| Compound | Space group | System | Theory | Result |
|---|---|---|---|---|
| Pt₄Cu₃Ge | #139 | (116) surface plane | r2SCAN | surface energy per unit area 1.57 J m⁻² |
| Tb3GaC | Pm-3m | (110) surface | r2SCAN | work function Φ 2.34 eV |